## Si2TeS3 (space group C2)
HSE results
remark: doubtful: it includes the strain energy of another functional's geometry
SiS2–SiTe2 mixing energy (I-42d endmembers as reference): 29.26 meV per atom